- Sn2Au3Pd3 in #187, constrained to the Ni3Au3Sn2 lattice: DFT-PBEsol density of states within about 0.2 eV of the Fermi level 0.366 states/eV per atom
- HgPdSr2O4 in #123: DFT-PBEsol (remark: doubtful) density of states within about 0.2 eV of the Fermi level 0.225 states/eV per atom
- Pt2CdCoO4 in P2/m: DFT-PBEsol (remark: doubtful: the average over energy may be far from the value at the Fermi level itself, and can even change the other way) density of states within about 0.2 eV of the Fermi level 0.585 states/eV per atom
- NbMnP2 in #164, at 3 GPa: WC density of states within about 0.2 eV of the Fermi level 0.556 states/eV per atom, mean Fermi velocity 3.164 10⁵ m/s, spin polarisation near the Fermi level -10.65 %, largest spin moment on one atom 1.981 μB